Computed values

When the band of the antisymmetric C-H stretch of CH3 bonded to N (the lower in wavenumber of 2 such; 5 modes per cell) at the reacting site after the step Si-H* + HfCp(NMe2)3 → Si-Hf(C5H5)(NMe2)2* + HNMe2 on H-terminated Si(100)-(2×1) (one H per dimer atom) (cell area 1.2 nm²) is calculated with DFT (PBEsol) (remark: not checked against measurements; the product may have lower forms), the per-cell infrared absorption intensity for light polarized normal to the surface is 39 km/mol.
We ran transition-state theory on rev-vdW-DF2//r²SCAN+rVV10 on trichloro(cyclopentadienyl)hafnium adsorbed on a full inhibitor layer of (dimethylamino)trimethylsilane (bound by SiMe3(NMe2) + H* → SiC3H9* + C2H7N; 2.5 per nm²) on a-HfO$_{2}$ with a surface OH coverage of 6.7 per nm² (10 Pa gas pressure, 1.19 nm² cell) (remark: not checked against measurements; one patch of a glass that a learned potential made; with estimated vibrations) and found that its log10 of the equilibrium fractional coverage of the molecular (non-dissociated) precursor state at 250 °C, ignoring its reactions is -8.6.
When the reaction HfCl4 → HfCl3* + Cl* at a full inhibitor layer of C6H6 (bound by C6H6 → C6H6*; 2.5 per nm²) on clean Ru(0001) surface (1.57 nm² supercell) is calculated with r²SCAN+rVV10 (remark: the inhibitors move aside, over an unknown barrier), the interatomic distance between the reacting hafnium and chlorine atoms at the transition state is 3.59 Å and the interatomic distance between the reacting chlorine and ruthenium atoms at the transition state is 2.53 Å.
We ran r²SCAN with semicore states on a Zn atom (bonded to 4 O at 1.88 to 2.02 Å) in am-InGaZnO$_{4}$ (quenched sample no. 3, free of defects) (remark: such values missed their lab check; a learned potential made the glass) and found that its ⁶⁷Zn quadrupole coupling constant (C_Q) is 19.1 MHz.
We ran rev-vdW-DF2 on substitutional Br at the Mo site 0.6 Å below the Si-terminated Mo$_{3}$Si(110) surface (Br shifts off the site during geometry optimization) (remark: this method missed its lab check on pure metals; metastable, as the impurity lies lower away from the site) and found that its Br-for-Mo substitutional energy with μ(Br) = E(HBr, gas) − ½E(H$_{2}$, gas) and μ(Mo) = E(solid Mo) per atom is 0.94 eV and its segregation energy ΔE$_{seg}$ referenced to a like site 4.1 Å beneath the surface (negative values favour this site) is -3.55 eV.
We ran RPBE//rev-vdW-DF2 on adsorbed SiCl$_{2}$ on Si-terminated NbSi$_{2}$(10$\bar{1}$2) (remark: the same calculation in rev-vdW-DF2 missed its lab check) and found that its adsorption energy (negative values indicate binding) is -1.42 eV and its formation energy relative to HCl(g), SiH$_{4}$(g) and H$_{2}$(g) is -1.50 eV.
We ran rev-vdW-DF2 on the reaction CH3C(CH)O* → CH3CCH* + O* on Al/Rh-terminated RhAl(110) and found that its carbon-oxygen distance in the activated complex (bond being broken) is 1.94 Å, its magnitude of the imaginary frequency at the transition state in the rigid-slab approximation is 396 cm-1, its net atomic Bader charges summed over the adsorbate in the transition state is -1.57 e and its zero-point energy correction to the forward activation energy is -0.09 eV.
We ran r²SCAN+rVV10 on CO adsorbed on amorphous SiO2 with 4.1 F per nm² (coverage 0.69 per nm², intact) (remark: one small patch, and a learned potential made the glass; the surface is metastable, as it has a lower form) and found that its deformation energy of the substrate is 0.00 eV, its adsorbate preparation energy is 0.00 eV, its interaction energy between the distorted adsorbate and distorted surface is -0.20 eV, its E$_{ads}$,nl (nonlocal dispersion part of the adsorption energy) is -0.16 eV, its change in zero-point energy upon adsorption is 0.02 eV and its highest harmonic wavenumber of the adsorbate is 2187 cm-1.
When a single Ag adatom at an A-type step on Ag(111) is calculated with transition-state theory on RPBE with r²SCAN+rVV10's prefactor (remark: the same calculation in r2SCAN+rVV10 missed its lab check on barriers; the prefactor is assumed, and may be tenfold off), the k$_{ex}$,down per path (T = 25 °C) is 8.1e+06 s⁻¹, the k$_{ex}$,down per path (T = 100 °C) is 9e+07 s⁻¹, the k$_{ex}$,down per path (T = 250 °C) is 1.4e+09 s⁻¹ and the k$_{ex}$,down per path (T = 400 °C) is 6.4e+09 s⁻¹.
We ran ωB97M-V/C-PCM//B3LYP-D4 on Si–N bond cleavage by HF together with H$_{3}$O⁺ in the silicon nitride cluster model Si(NH$_{2}$)$_{3}$-NHSiH$_{3}$ in aqueous solution (microsolvated by 3 additional H2O, c(preassociated etchant) = 1 mol/L, associative path) (remark: this method missed its lab check; in ωB97M-V/SMD it lies below a neighboring minimum, so is no barrier from that side) and found that its ΔG$_{TS4}$ relative to the sum of the isolated reactants (H transfer, T = 25 °C) is -118.6 kJ mol⁻¹.
When the reaction 2 [AlCl3]2(g) + 1/2 [ScCl3]2(g) + 6 H2(g) → Al3Sc(s) + AlCl3(g) + 12 HCl(g) is calculated with r²SCAN+rVV10//rev-vdW-DF2 (remark: this method missed its lab check, putting depositions too far uphill), the electronic energy change of the reaction, ΔE is 15.86 eV, the reaction Gibbs energy at 200 °C with all gaseous species at partial pressures of 1 bar is 12.69 eV, the reaction Gibbs energy at 300 °C with all gaseous species at partial pressures of 1 bar is 12.04 eV and the reaction Gibbs energy at 400 °C with all gaseous species at partial pressures of 1 bar is 11.41 eV.
We ran r²SCAN+rVV10 on the reaction MoCp2H2 → C10H11Mo* + H* (by C-H scission; MoCp2H2 = bis(cyclopentadienyl)dihydridomolybdenum) at a full inhibitor layer of acetylacetone (enol) (bound by Hacac → C5H7O2* + ½ H2; 3.3 per nm²) on clean Mo(110) surface (1.54 nm² supercell) (remark: not checked against measurements; a product has no bond to the surface, and might desorb) and found that its reaction energy with the products still adsorbed, referenced to the separated reactants is 1.36 eV.
We ran rev-vdW-DF2 on the band of the bend of CH bonded to two C and Hf (the 4th highest in wavenumber of 5 such; 5 modes per cell) at the reacting site after the step N-H* + Hf(MeCp)2Me(OMe) → N-Hf(MeCp)2(OMe)* + CH4 on β-Si$_{3}$N$_{4}$(0001) with 6.0 NH$_{2}$/nm² and 6.0 NH/nm² (cell area 1.5 nm²) (remark: not checked against measurements; the product may have lower forms) and found that its per-cell infrared absorption intensity for light polarized normal to the surface is 31 km/mol.
When the reaction SiBrCl* → SiBr* + Cl* on Si-terminated C49-TiSi2(021) (axes a < c < b) is calculated with rev-vdW-DF2, the chlorine-silicon distance in the activated complex (bond being broken) is 2.35 Å, the magnitude of the imaginary frequency at the transition state in the rigid-slab approximation is 18 cm-1, the net atomic Bader charges summed over the adsorbate in the transition state is -0.48 e and the zero-point energy correction to the forward activation energy is -0.02 eV.